bare θ-TaN(0001), ending in Ta, surface Ta atom (bonded to H and 3 N; level with the adsorbate-free surface's top heavy atom) beside reacted MeOH (split into CH3O (on Ta) and H (on Ta)), coverage 1.12 per nm² by PBEsol ΔSCF on r2SCAN+rVV10 geometries (remark: its lab check passed, but had no case like this; the surface is metastable, as it has a lower form; other products may be lower) => core-level Ta 4f7/2 binding-energy shift (relative to the substrate's own line) -0.78 eV